Calculated properties

DFT (r2SCAN) predicts that the Mg-In-Ga-Sn compound MgInGaSn [F$\bar{4}$3m] has a number of electrons in occupied 4p states per Ga atom of 1.9, a band center ε_4p − E$_F$ of occupied Ga states of -4.17 eV, a number of electrons in occupied 5s states per Sn atom of 1.6, a band center ε_5s − E$_F$ of occupied Sn states of -6.70 eV, a number of electrons in occupied 5p states per Sn atom of 2.7 and a band center ε_5p − E$_F$ of occupied Sn states of -3.08 eV.

r2SCAN+rVV10 gives C$_{12}$H$_{42}$Cl$_{14}$N$_6$Pb [P$\bar{1}$] a number of electrons in occupied 2p states per N atom of 3.9, a band center ε_2p − E$_{VBM}$ of occupied N states of -7.95 eV, a number of electrons in occupied 1s states per H atom of 0.6, a band center ε_1s − E$_{VBM}$ of occupied H states of -6.44 eV, a number of electrons in occupied 6s states per Pb atom of 2.0 and a band center ε_6s − E$_{VBM}$ of occupied Pb states of -5.79 eV.

DFT (r2SCAN) gives palladium copper germanide (PdCuGe) [C2/m] a number of electrons in occupied 4d states per Pd atom of 9.3, a band center ε_4d − E$_F$ of occupied Pd states of -3.39 eV, a number of electrons in occupied 3d states per Cu atom of 9.7, a band center ε_3d − E$_F$ of occupied Cu states of -3.37 eV, a number of electrons in occupied 4s states per Ge atom of 1.5 and a band center ε_4s − E$_F$ of occupied Ge states of -8.84 eV.

r2SCAN+rVV10 gives BaMn2Sb2 [I4/mmm] a number of electrons in occupied 5p states per Ba atom of 6.0, a band center ε_5p − E$_{VBM}$ of occupied Ba states of -14.09 eV, a number of electrons in occupied 3d states per Mn atom of 5.5, a band center ε_3d − E$_{VBM}$ of occupied Mn states of -3.31 eV, a number of electrons in occupied 5s states per Sb atom of 1.7 and a band center ε_5s − E$_{VBM}$ of occupied Sb states of -9.37 eV.

r2SCAN+rVV10 gives C8HKN4O2 [P21/c] a number of electrons in occupied 3p states per K atom of 6.0, a band center ε_3p − E$_{VBM}$ of occupied K states of -11.84 eV, a number of electrons in occupied 2p states per C atom of 2.3, a band center ε_2p − E$_{VBM}$ of occupied C states of -5.74 eV, a number of electrons in occupied 2p states per O atom of 4.6 and a band center ε_2p − E$_{VBM}$ of occupied O states of -4.08 eV.

r2SCAN+U+rVV10 gives sodium silver manganese bromide (NaAg$_2$MnBr$_6$) [R3] a number of electrons in occupied 4d states per Ag atom of 9.8, a band center ε_4d − E$_F$ of occupied Ag states of -3.01 eV, a number of electrons in occupied 3d states per Mn atom of 5.2, a band center ε_3d − E$_F$ of occupied Mn states of -3.64 eV, a number of electrons in occupied 4p states per Br atom of 5.5 and a band center ε_4p − E$_F$ of occupied Br states of -2.42 eV.

DFT (r2SCAN) predicts that yttrium rhodium phosphide (Y$_2$RhP) [Amm2] has a number of electrons in occupied 4d states per Y atom of 2.0, a band center ε_4d − E$_F$ of occupied Y states of -2.32 eV, a number of electrons in occupied 4d states per Rh atom of 8.4, a band center ε_4d − E$_F$ of occupied Rh states of -2.14 eV, a number of electrons in occupied 3p states per P atom of 3.9 and a band center ε_3p − E$_F$ of occupied P states of -3.21 eV.

DFT (r2SCAN) predicts that the Sc-V-Ni compound Sc$_3$VNi$_{12}$ [P4/mmm] has a number of electrons in occupied 3d states per Sc atom of 2.1, a band center ε_3d − E$_F$ of occupied Sc states of -2.58 eV, a number of electrons in occupied 3d states per V atom of 3.9, a band center ε_3d − E$_F$ of occupied V states of -2.80 eV, a number of electrons in occupied 3d states per Ni atom of 8.9 and a band center ε_3d − E$_F$ of occupied Ni states of -1.96 eV.